{"compound": "monoclinic Cd1 Hg2 S4 Zn1", "space_group": "Cm, #8", "system": "-1.5% uniaxial strain along [100], other dimensions held", "method": "TASK", "computed electronic band gap [eV]": 1.49}